TiSnO3 [P-31c] / r2SCAN meta-GGA / density: 4.42 g/cm3 / signed distance to the hull of all other phases (positive above): 11 meV per atom / cohesion energy: 5.84 eV per atom
WMoTe2S2 [Pmc21] / r²SCAN+rVV10 / density: 7.74 g/cm3 / cohesion energy: 4.75 eV per atom
Tl3Au5S4 [R-3m] / r2SCAN meta-GGA / density: 8.82 g/cm3 / signed distance to the hull of all other phases (positive above): 102 meV per atom / cohesion energy: 3.15 eV per atom
CaZn2Si4As6 [P3] / r2SCAN meta-GGA / density: 3.84 g/cm3 / cohesion energy: 3.29 eV per atom
Al2Ti2SiO9 [C2/c] / r2SCAN meta-GGA / density: 4.13 g/cm3 / signed distance to the hull of all other phases (positive above): 97 meV per atom / cohesion energy: 6.49 eV per atom
PbTi2SnO6 [R3m] / r2SCAN meta-GGA / density: 6.82 g/cm3 / signed distance to the hull of all other phases (positive above): 70 meV per atom / cohesion energy: 5.72 eV per atom
CuBeF4 [C2/c] / r²SCAN+U / density: 3.70 g/cm3 / signed distance to the hull of all other phases (positive above): 25 meV per atom
MgPo [F-43m] / r2SCAN meta-GGA / density: 5.25 g/cm3 / signed distance to the hull of all other phases (positive above): -402 meV per atom / cohesion energy: 2.72 eV per atom; vs expt.: MgPo (NiAs type, P63/mmc): density = 6.7 g/cm³ (calculated from lattice parameters)